{"compound": "Hf₄NiB", "space_group": "C2/m", "method": "r²SCAN", "mean atomic volume [Å³ per atom]": 17}
{"compound": "Cu4Mn3FeIn8O20", "space_group": "Pmm2", "method": "r²SCAN", "angular deviation δθ from collinearity for the nearest twisted spin pair in the magnetic spiral [deg]": 81}
{"compound": "CaPt₂Si", "space_group": "Cmcm", "method": "the RPA on formation and cohesion (on r2SCAN's orbitals)", "RPA energy of formation ΔEf [eV per atom]": -0.85, "cohesive energy in the random-phase approximation [eV per atom]": 5.15}
{"compound": "YFe₃Si₂", "space_group": "P6/mmm", "system": "(213̄2) slab", "method": "r²SCAN", "surface energy [J/m^2]": 2.0}
{"compound": "Ti₃NbGe₂", "space_group": "I4mm", "method": "r²SCAN", "max. atomic moment [Bohr magnetons]": 0.54, "saturation magnetic polarisation Js [T]": 0.00, "magnitude of the spin polarization at the Fermi level [%]": 0.00, "ferromagnetic stabilization energy relative to the lowest competing magnetic order [meV per magnetic atom]": -15}
{"compound": "LiZn₂ScS₄", "space_group": "P3̄m1", "method": "r²SCAN", "shear modulus [GPa]": 31, "Young's modulus (Y) [GPa]": 80}
{"compound": "Fe₉Sn", "space_group": "Cmmm", "method": "r²SCAN", "bulk modulus B [GPa]": 158}
{"compound": "Ir₂CoGa", "space_group": "Fm3̄m", "method": "r²SCAN", "max. atomic moment [Bohr magnetons]": 2.08, "saturation magnetic polarisation Js [T]": 0.58, "magnitude of the spin polarization at the Fermi level [%]": 64, "ferromagnetic stabilization energy relative to the lowest competing magnetic order [meV per magnetic atom]": 57}
{"compound": "Ni2Mo3O8", "space_group": "P63mc", "method": "r²SCAN", "bulk modulus B [GPa]": 194}
{"compound": "CaSc₂O₄", "space_group": "Pmmn", "system": "(021) slab", "method": "r²SCAN", "ionization potential (IP) [eV]": 5.6}
{"compound": "Hf₂Mn₃Al", "space_group": "P6₃/mmc", "system": "spin polarisation off", "method": "r²SCAN", "mean atomic volume [Å³ per atom]": 14}
{"compound": "Ca3Sc2O6", "space_group": "R-3c", "system": "(11-20) surface", "method": "r²SCAN", "ionization potential (IP) [eV]": 4.3}